* La2YScO6 [P-6m2]: SOGGA direction-averaged hole mass m_h (harmonic mean) 1.519 m_0
* YLuSc2O6 [P-3m1]: DFT-LDA (remark: doubtful) direction-averaged hole mass m_h (harmonic mean) 0.904 m_0
* HfZrSn2O8 [P422]: PET-OMat-S (machine-learned potential) (remark: without LO-TO splitting) maximum zone-center phonon frequency (no LO-TO splitting) 703 cm-1
* Ti4B2SnPb [P2/m]: GGA-PBEsol compression modulus 116 GPa
* CoPtIr2Ge2Si6 [Pm], biaxial ε_∥ = -2%, (001) plane: HISS+SOC D(E) averaged from about 0.4 eV below to about 0.4 eV above E_F 0.216 states/eV per atom
* CdHg3Zn4Se8 [P3m1]: CAM-B3LYP+SOC calculated band gap 2.87 eV
* Zn4MnSe4Te [I-4]: GGA-PBEsol Debye temperature from elastic constants 244.2 K
* Rb4HfS4 [I-42m]: GW (G₀W₀@r2SCAN) calculated E_g (direct) 4.485 eV